Computed values

Crystal & System & Method & Remark & Result \\
\hline
bare β-Si3N4(0001) & C atom (in C6H14NSi; bonded to H, N and 2 C; one of 2 alike) of reacted SiH3(NiPr2) (split into C6H14NSi (on N and Si), H (on Si) and 2 × H (on N)), coverage 0.67 per nm² & HSE06 ΔSCF on r2SCAN+rVV10 geometries & not checked against measurements; the surface is metastable, as it has a lower form; other products may be lower & core-level C 1s binding-energy shift (relative to C bonded to H, N and 2 C in gaseous SiH3(NiPr2)) -0.29 eV \\
reaction Ir(C2H4)2(Cp)* → Ir(C2H4)2* + (Cp)* on Ir(211) precovered with 5.5 H per nm² & surface cell area 1.82 nm² & r2SCAN+rVV10//rev-vdW-DF2 & the same calculation in rev-vdW-DF2 missed its lab check on clean surfaces' barriers; the barrier may be far too high, as the path may not begin at the reactant's lowest pose; the clean surface was searched harder than the layer & ΔE$_a$,app (covered − clean), with gas-phase reference states 3.24 eV \\
the reaction CH3CH(CH2)CH3* → CH3C(CH2)CH3* + H* on Al-terminated Ni2Al3(10-11) & - & r2SCAN+rVV10//rev-vdW-DF2 & not checked against measurements & Δ$_r$E for separately adsorbed species -0.14 eV \\
gaseous Ti(C5Me5)(OMe)2 & name: dimethoxo(pentamethylcyclopentadienyl)titanium & G0W0@ωB97X-D3(BJ)//ωB97X-D3(BJ) & not checked against measurements & ionization energy of occupied level 19, counted from the highest, degenerate levels grouped 20.0 eV; ionization energy of occupied level 20, counted from the highest, degenerate levels grouped 21.3 eV; ionization energy of occupied level 21, counted from the highest, degenerate levels grouped 22.8 eV; ionization energy of occupied level 22, counted from the highest, degenerate levels grouped 24.3 eV; ionization energy of occupied level 23, counted from the highest, degenerate levels grouped 26.8 eV; ionization energy of occupied level 24, counted from the highest, degenerate levels grouped 29.4 eV \\
C(111):H diamond & reaction SiH3(g) + H* → SiH4(g) (abstraction by a radical) at a surface C atom, 0.88 nm² surface cell & RPBE//r2SCAN+rVV10 & r2SCAN+rVV10 missed its lab check on barriers & activation barrier from the adsorbed state 0.66 eV; transition-state energy relative to the separated reactants 0.73 eV; reverse barrier from the adsorbed products 0.28 eV; energetic span δE, max(E$_j$ − E$_i$) with state j after state i, desorption included 0.73 eV \\
amorphous indium gallium zinc oxide with an atomic ratio of In:Ga:Zn = 3:1:2 & O atom (bonded to 2 In, 1 Ga and 1 Zn; 3.49 Å from the defect) at an O vacancy (charge 0; the missing O was bonded to 4 In; nearest metals In at 2.0 Å, In at 2.1 Å, In at 2.2 Å, In at 2.6 Å and Ga at 3.5 Å) & r2SCAN meta-GGA & not checked against measurements; a learned potential made the glass; includes a lasting rearrangement of the glass; with the core hole its sign may differ & O 1s binding energy shift in the initial-state approximation, relative to the O mean in the pristine film 0.70 eV; defect-induced initial-state shift in the O 1s binding energy of the same atom 0.04 eV \\
near-interfacial H_i defect in a heterostructure of a-Al$_2$O$_3$ on bixbyite In$_2$O$_3$(001) & host a-Al$_2$O$_3$, depth from interface 1: 2.1 Å, bonded neighbors: 1 O at q = +1, 1 Al at q = -1 & HSE06 hybrid DFT & one site in one model; one charge is only metastable; this method missed its lab check & ε(+1/-1) − E$_{VBM}$ of bixbyite In$_2$O$_3$ 4.23 eV; transition level below conduction band of bixbyite In2O3 (+1/-1) -1.63 eV; defect level (+1/-1) above E$_V$ of a-Al$_2$O$_3$ 4.32 eV; (+1/-1) charge transition level below the CBM of amorphous Al$_2$O$_3$ 1.12 eV \\
amorphous indium gallium zinc oxide with an atomic ratio of In:Ga:Zn = 1:3:6 & O atom (neighbours Zn at 1.92 Å (which has 3 O), Zn at 1.96 Å (4 O), Zn at 2.03 Å (3 O), In at 2.35 Å (5 O); 2.66 Å from the defect) at an O vacancy (charge 0; the missing O was bonded to 1 Ga and 3 Zn; nearest metals Zn at 1.4 Å, Ga at 1.6 Å, Zn at 2.4 Å, Zn at 2.6 Å and Zn at 3.3 Å), 1 eV line broadening, absolute energy scale set by the measured peak of ZnO & r2SCAN with a full core hole & such values missed their lab check; a learned potential made the glass; includes a lasting rearrangement of the glass & O K-edge absorption onset at a cross section of 0.25 Mb 531.62 eV; normalized first moment of the O K-edge XAS spectrum over 528–548 eV 538.45 eV; location of the 1st of 3 maxima in the O K-edge absorption cross-section 534.4 eV; energy of the 2nd of 3 maxima in the oxygen K-edge X-ray absorption spectrum 538.1 eV; O K-edge absorption peak energy (3rd of 3 peaks) 544.3 eV \\
clean monoclinic HfO$_2$(001) slab & surface Hf atom (bonded to 4 O, and to O of the adsorbate; 0.8 Å below the adsorbate-free surface's top heavy atom) beside reacted iPrOH (split into C3H7O (on Hf) and H (on O)), surface coverage 0.95 nm⁻² & r2SCAN+rVV10 & the surface is metastable, as it has a lower form; other products may be lower & minimum Hf–O bond length 1.93 Å; maximum Hf–O bond length 2.26 Å; length of the Hf-O bond to the adsorbed species 1.96 Å \\
wurtzite Al0.75Sc0.25N with Si on 6.25% of the cation sites and compensating vacancies on 2.08% of the cation sites & (0001) film at +1% biaxial strain, one quasi-random Al32Sc12Si3N48 cell, uniform polarization reversal through the layered hexagonal structure & r2SCAN+rVV10 & this method missed its lab check; real films switch at far lower fields & intrinsic switching field from the maximum slope of the energy path, forward 22.9 MV/cm; intrinsic switching field from the maximum slope of the energy path, backward 23.8 MV/cm \\
step SiHI$_2$* → SiI$_2$* + H* on Si-precovered CsCl-type RuSi(110) (Ru/Si termination, 10.3 Si nm⁻²) & surface cell area 0.97 nm² & harmonic transition-state theory on optB88-vdW//rev-vdW-DF2 & the same calculation in rev-vdW-DF2 missed its lab check on clean surfaces' barriers; the saddle has no imaginary mode on a rigid slab; the barrier may be too low, as DFT didn't follow the whole path & log10 of the forward rate constant in s⁻¹ at 200 °C 5.7; log10 of the forward rate constant in s⁻¹ at 300 °C 6.8; log10 of the forward rate constant in s⁻¹ at 400 °C 7.7; base-10 logarithm of the per-site reverse rate constant in s⁻¹ at 300 °C and unit coverages 1.4 \\
initially clean buckled-dimer Si(100)-p(2×2) with 16.9 F atoms added per nm² & one impact of a neutral 25 eV Ar atom, impinging along the normal, aimed 0.1 Å from the highest Si, with the line 1.43 Å from an F atom 0.7 Å over the top and 1.53 Å from an F atom 0.7 Å over the top, surface at 0 K & r2SCAN molecular dynamics & the total energy wasn't well conserved; one trajectory, not a mean & largest recoil energy imparted to any one silicon atom of the target 5.46 eV; largest recoil energy imparted to any one fluorine atom of the target 3.60 eV \\
Bi ad-cluster of 3 atoms on a freestanding MoS$_2$ sheet one layer thick, lacking one in 16 of its top S atoms & lowest-energy geometry found, no chemical reaction with the support & rev-vdW-DF2 & the same calculation in r2SCAN+rVV10 missed its lab check; each separated part has a vacancy of its own & energy released per atom when isolated adatoms aggregate into the cluster (positive if exothermic) -0.82 eV; energy required to detach a single atom from the cluster onto the bare surface as an isolated adatom -0.64 eV \\
the reaction Ru(dmpd)2* → Ru(dmpd)* + dmpd* on Ru(0001) precovered with 7.5 NH per nm² & 1.59 nm² cell, dmpd: 2,4-dimethylpentadienyl & harmonic transition-state theory on RPBE//rev-vdW-DF2 & the layer has a lower arrangement that the search missed; the saddle has no imaginary mode on a rigid slab; the saddle is mainly another motion than the bond's breaking; may be too fast, as any rise to the separated fragments isn't counted & log10 of the probability of reaction per impinging gas molecule at 300 °C, provided the layer does not block it -44.3 \\
hydrogen transfer from cyclo[C(CH$_3$)(NCH$_3$)N(CH$_3$)SiH]* to the Ni/Si-terminated NiSi(010) surface (axes b < a < c), giving cyclo[C(CH$_3$)(NCH$_3$)N(CH$_3$)Si]* + H* & - & RPBE//rev-vdW-DF2 & only an estimate, as no saddle converged & intrinsic activation energy of the surface step, from the adsorbed reactant 0.18 eV \\
amorphous SiO_x (x = 1.75) in a supercell of composition Si$_{40}$O$_{70}$ & reaction Si-O + HBr → Si-Br + H-O of one molecule with one Si-O bond, attack on Si bonded to 4 O, cleaving one typical 1.62 Å bond to O that bridges 2 Si at 127° & r2SCAN+rVV10 & this method missed its lab check on reaction energies; the glass is a bond-switching model; the attacked bond doesn't fully break & Gibbs free energy of reaction at 25 °C with each gas at 1 bar 1.94 eV; Gibbs free energy of reaction at 400 °C with each gas at 1 bar 2.52 eV; Gibbs free energy of reaction at 900 °C with each gas at 1 bar 3.27 eV \\
substoichiometric antipolar Pbca Hf$_{0.5}$Zr$_{0.5}$O$_2$ missing 1.56% of its oxygen atoms, with the vacancies uncompensated & epitaxial constraint: polar phase (111), biaxial strain -2%, orientation of lowest energy for this phase, 1 SQS, Hf$_{16}$Zr$_{16}$O$_{63}$ & DFT (PBEsol) & not checked against measurements & energy relative to the polar o-phase (Pca2_1) film -20.0 meV per formula unit \\
the gas-phase dissociation Al(CH2tBu)Cl2 → Al(CH2tBu)Cl + Cl & - & CCSD(T)//ωB97X-D3(BJ) & not checked against measurements & 0 K bond dissociation energy 5.09 eV \\
(Ga2Al)≡N• dangling bond near the Si$_3$N$_4$/polar Al$_{0.25}$Ga$_{0.75}$N interfaces & 0.9 Å into the Al0.25Ga0.75N from interface 2, the N face, (000-1), of Al0.25Ga0.75N against Si3N4, total charge 0, reaction: N-H + H′2 → N-H′ + HH′ & RPBE + transition-state theory with a kT/h prefactor & one path at one site in one model; not checked against measurements & log10 of the zero-point-energy-corrected forward reaction frequency in Hz (s⁻¹) at 125 °C -12.0; log10 of the zero-point-energy-corrected forward reaction frequency in Hz (s⁻¹) at 400 °C -1.6; zero-point-corrected log10 of the reverse reaction rate in s⁻¹ at 125 °C -12.0; zero-point-corrected log10 of the reverse reaction rate in s⁻¹ at 400 °C -1.6 \\
SiO$_2$ on Si$_{0.75}$Ge$_{0.25}$(110) pseudomorphic to Si & Si dangling bond (backed by three Si, a centre of the Pb family) near the interface, 0.7 Å into the Si0.75Ge0.25 from interface 2, total charge 0, reaction: Si-H + H2O → Si-OH + H2 & HISS & one path at one site in one model; the bonds that change differ from those named; the reactants have a lower arrangement; not checked against measurements & ΔE‡ (forward) 1.42 eV \\
bare Ni(111) & Mo atom (in C5MoO5; bonded to 5 C and O, and to 3 Ni of the surface) of reacted Mo(CO)6 (split into C5MoO5 (on Ni) and CO (on Ni)), coverage 1.20 per nm² & r2SCAN+rVV10 & other products may be lower & minimum Mo–C bond length 1.95 Å; maximum Mo–C bond length 2.54 Å; interatomic distance between bonded Mo and O atoms 2.29 Å; shortest Mo–Ni bond length to the surface 2.46 Å; maximum Mo–Ni bond distance to the substrate 2.71 Å; height above the topmost non-hydrogen atom of the adsorbate-free surface 2.1 Å \\
reaction Co(CO)$_3$(NO)* → Co(CO)$_2$(NO)* + CO* on Si-terminated CoSi$_2$(111) precovered with 2.7 N(CH$_3$)$_2$ per nm² & surface cell area 1.12 nm² & optB88-vdW//rev-vdW-DF2 & the same calculation in rev-vdW-DF2 missed its lab check on clean surfaces' barriers; any barrier to entering the layer is left out; DFT didn't follow the whole path & transition-state energy relative to the gas-phase reactant -0.21 eV \\
OH-terminated amorphous SiO$_2$ (4.1 OH nm⁻²) & band of the bend of OH bonded to Si (mixed with the motion of the slab's own bonds; the higher in wavenumber of 2 such; one mode per cell) at the reacting site before the step O-H* + SiCl4 → O-SiCl3* + HCl, cell area 1.5 nm² & rev-vdW-DF2 & not checked against measurements; one small patch, and a learned potential made the glass; less sure, as it couples to atoms that were held & IR intensity per cell with the field normal to the surface 87 km/mol \\
first intermediate in the aqueous cleavage of the Ge-Ge bond of Ge(GeH3)(OH)F-GeH3 (a cluster model of germanium) by water & 3 further explicit waters, in pure water, associative path; at this point: adduct & ωB97M-V/SMD//B3LYP-D4 & - & Wiberg bond order (WBO) of the germanium–germanium bond to the leaving group 0.93; charge of the central Ge in Knizia's intrinsic atomic orbital scheme 0.93 e; IAO charge on the leaving Ge 0.25 e \\